Simulation summary

Calculations on the zirconium-lanthanum pair (Zr_{Hf}–La_{Hf}) in monoclinic HfO2 (spin-polarized, total moment 2 μB at charge state +1 and 1 μB at charge state 0) with DD-r2SCAN (remark: the host also self-traps holes; such values missed their lab check) yield a vertical excitation energy from the VBM to the defect level, initial charge state +1 of 2.21 eV.